First-principles data

At the r2SCAN level, Y3BiS2 in P-3m1, #164 shows an Y 4d electron count per atom (filled states) of 2.1, a Bi 6s electron count per atom (filled states) of 1.6, a barycentre of the filled part of the Bi 6s band referenced to the Fermi energy of -11.30 eV, a Bi 6p electron count per atom (filled states) of 3.8, a barycentre of the filled part of the Bi 6p band referenced to the Fermi energy of -2.71 eV and a S 3p electron count per atom (filled states) of 4.7.
According to r2SCAN, RaAu2O4 in I4_1/a, #88 has an Au 5d electron count per atom (filled states) of 8.8, a centre of gravity of the occupied Au 5d states with respect to the top of the valence band of -4.02 eV, an O 2p electron count per atom (filled states) of 5.0 and a centre of gravity of the occupied O 2p states with respect to the top of the valence band of -2.96 eV.
According to r2SCAN, Nb2VPd in P4/mmm has a Nb 4d electron count per atom (filled states) of 4.2, a barycentre of the filled part of the Nb 4d band referenced to the Fermi energy of -2.26 eV, a V 3d electron count per atom (filled states) of 3.9, a barycentre of the filled part of the V 3d band referenced to the Fermi energy of -1.52 eV, a Pd 4d electron count per atom (filled states) of 9.2 and a barycentre of the filled part of the Pd 4d band referenced to the Fermi energy of -3.98 eV.
At the r2SCAN level, Cu2P3O10 in P2_1/m, #11 shows a Cu 3d electron count per atom (filled states) of 9.0, a barycentre of the filled part of the Cu 3d band referenced to the Fermi energy of -3.17 eV, a P 3p electron count per atom (filled states) of 1.1, a barycentre of the filled part of the P 3p band referenced to the Fermi energy of -6.26 eV, an O 2p electron count per atom (filled states) of 5.0 and a barycentre of the filled part of the O 2p band referenced to the Fermi energy of -3.88 eV.
According to r2SCAN, Sc4AgAl in C2/m, #12 has a Sc 3d electron count per atom (filled states) of 1.9, a barycentre of the filled part of the Sc 3d band referenced to the Fermi energy of -1.17 eV, an Ag 4d electron count per atom (filled states) of 9.7, a barycentre of the filled part of the Ag 4d band referenced to the Fermi energy of -5.26 eV, an Al 3p electron count per atom (filled states) of 2.7 and a barycentre of the filled part of the Al 3p band referenced to the Fermi energy of -2.14 eV.
According to r2SCAN, Zn5Ga2Al4 in C2/m, #12 has a Zn 3d electron count per atom (filled states) of 10, a barycentre of the filled part of the Zn 3d band referenced to the Fermi energy of -7.78 eV, a Ga 4s electron count per atom (filled states) of 1.3, a barycentre of the filled part of the Ga 4s band referenced to the Fermi energy of -5.67 eV, a Ga 4p electron count per atom (filled states) of 2.3 and a barycentre of the filled part of the Ga 4p band referenced to the Fermi energy of -3.81 eV.
According to r2SCAN, NbAuGa2 in P4/mmm has a Ga 4p electron count per atom (filled states) of 2.1 and a barycentre of the filled part of the Ga 4p band referenced to the Fermi energy of -4.31 eV.
According to r2SCAN, BaAu2Sn2 in P4/nmm, #129 has a Ba 5p electron count per atom (filled states) of 6.0, a barycentre of the filled part of the Ba 5p band referenced to the Fermi energy of -13.69 eV, an Au 5d electron count per atom (filled states) of 9.7, a barycentre of the filled part of the Au 5d band referenced to the Fermi energy of -4.82 eV, a Sn 5s electron count per atom (filled states) of 1.7 and a barycentre of the filled part of the Sn 5s band referenced to the Fermi energy of -7.24 eV.
At the r2SCAN+rVV10 level, TlCrP2Se7 in C2, #5 shows a Tl 6s electron count per atom (filled states) of 2.0, a centre of gravity of the occupied Tl 6s states with respect to the top of the valence band of -4.60 eV, a Tl 6p electron count per atom (filled states) of 0.8, a Cr 3d electron count per atom (filled states) of 4.7, a centre of gravity of the occupied Cr 3d states with respect to the top of the valence band of -1.82 eV and a P 3p electron count per atom (filled states) of 3.0.
At the r2SCAN level, La3YCo in C2/m shows a La 5d electron count per atom (filled states) of 2.4, a barycentre of the filled part of the La 5d band referenced to the Fermi energy of -1.29 eV, a La 4f electron count per atom (filled states) of 0.2, a barycentre of the filled part of the La 4f band referenced to the Fermi energy of -1.23 eV, an Y 4d electron count per atom (filled states) of 1.7 and a barycentre of the filled part of the Y 4d band referenced to the Fermi energy of -1.21 eV.
According to r2SCAN, LaMgAgAu in F-43m has a La 5d electron count per atom (filled states) of 2.8, a barycentre of the filled part of the La 5d band referenced to the Fermi energy of -2.20 eV, a La 4f electron count per atom (filled states) of 0.2, a barycentre of the filled part of the La 4f band referenced to the Fermi energy of -2.48 eV, an Ag 4d electron count per atom (filled states) of 9.8 and a barycentre of the filled part of the Ag 4d band referenced to the Fermi energy of -5.09 eV.
According to r2SCAN, Mg6Ag5Zn in P2/m, #10 has an Ag 4d electron count per atom (filled states) of 9.9, a barycentre of the filled part of the Ag 4d band referenced to the Fermi energy of -5.45 eV, a Zn 3d electron count per atom (filled states) of 10 and a barycentre of the filled part of the Zn 3d band referenced to the Fermi energy of -7.66 eV.